Calculated properties

Q: What does GGA-PBEsol give for a C<sub>N</sub> center (next to 2 Ti and 4 Zr) in Zr<sub>4</sub>Ti<sub>4</sub>N<sub>5</sub> in P-4m2 (10% C)?
A: The mean density of states in a window of roughly ±0.4 eV centred on E<sub>F</sub> is 0.572 states/eV per atom.

Q: What does GGA-PBE give for a Se<sub>As</sub> center in GaInAsSb in R3m (1 in 7)?
A: The mean density of states in a window of roughly ±0.4 eV centred on E<sub>F</sub> is 0.157 states/eV per atom.